Calculated properties

Calculations on gaseous SiFClBr⁺ (singlet, cation of: bromochlorofluorosilyl radical) with ωB97X-D3(BJ) yield a harmonic frequency 1 of 6 (lowest to highest) of 162 cm^-1, a harmonic frequency 2 of 6 (lowest to highest) of 243 cm^-1, a harmonic frequency 3 of 6 (lowest to highest) of 265 cm^-1, a harmonic frequency 4 of 6 (lowest to highest) of 448 cm^-1, a harmonic frequency 5 of 6 (lowest to highest) of 751 cm^-1 and a harmonic frequency 6 of 6 (lowest to highest) of 1058 cm^-1.
With rev-vdW-DF2, we obtain for the band of the torsion of OH bonded to Hf (one mode per cell) at the reacting site before the step Hf-O-H* + SiH3(NiPr2) → Hf-O-SiH3* + HNiPr2 (earlier: HfCl4 binds at O-H and loses Cl as HCl, then H2O replaces the grafted group's Cl with OH, releasing HCl (three times)) on α-cristobalite SiO2(101) surface with 4.9 single silanol groups per nm² (cell area 1.6 nm²) (remark: such values missed their lab check in r2SCAN+rVV10; less sure, as it couples to atoms that were held) a harm. freq. of 419 cm^-1.
With RPBE at r2SCAN's lattice, we obtain for a B_{i} center in carbon (C) (space group Fd-3m) (charge +1, Cs but nearly C2v symmetry, local vibrational mode: the 2nd highest of 2) (remark: the structure may be metastable in r2SCAN) a harm. freq. of 1508 cm^-1.
With RPBE at r2SCAN's lattice, we obtain for the (H_{i}–Sn_{Ga}) defect complex in wurtzite gallium nitride (space group P63mc) (charge 0, Cs symmetry, local vibrational mode: the highest of 3, mainly a stretch of Sn-H) an ω_harm (72-site cell, 1 k-point) of 1660 cm^-1.
Calculations on the band of the antisymmetric Zn-O stretch of O bonded to four Zn (mixed with the skeletal bend at Zn bonded to two F and two O; skeletal bend at Zn bonded to F and three O; 8 modes per cell) on fluorinated wurtzite ZnO(10-10), with 11.9 F per nm² (cell area 1.3 nm²) with rev-vdW-DF2 (remark: such values missed their lab check in r2SCAN+rVV10) yield a harmonic band position averaged over modes with intensities as weights of 498 cm^-1.
With PBEsol, we obtain for the band of the in-plane vibration of H bonded to three Ru (the lower in wavenumber of 2 such; one mode per cell) at the reacting site after the step EtSH → SEt* + H* (EtSH dissociates at a bond to H) on Ru(0001) with no preadsorbed species (cell area 1.0 nm²) (remark: such values missed their lab check in r2SCAN+rVV10; the product may have lower forms) a harm. freq. of 795 cm^-1.
Calculations on the band of the bend of SiH bonded to three Si (4 modes per cell) at the reacting site after the step N-H* + MoO2Cl2 → N-MoO2Cl* + HCl on NH2/H-terminated Si(100)-(2×1) (one of each per dimer, all NH2 on the same side of the dimer row) (cell area 1.2 nm²) with r2SCAN+rVV10 (remark: the product may have lower forms) yield a harmonic band position averaged over modes with intensities as weights of 614 cm^-1 and a harmonic frequency of the deuterated isotopologue (D replacing H) of 455 cm^-1.
With ωB97X-D3(BJ), we obtain for gaseous NbO(OH) (name: hydroxooxoniobium) a harmonic frequency 1 of 6 (lowest to highest) of 190 cm^-1, a harmonic frequency 2 of 6 (lowest to highest) of 333 cm^-1, a harmonic frequency 3 of 6 (lowest to highest) of 497 cm^-1, a harmonic frequency 4 of 6 (lowest to highest) of 695 cm^-1, a harmonic frequency 5 of 6 (lowest to highest) of 1034 cm^-1 and a harmonic frequency 6 of 6 (lowest to highest) of 3961 cm^-1.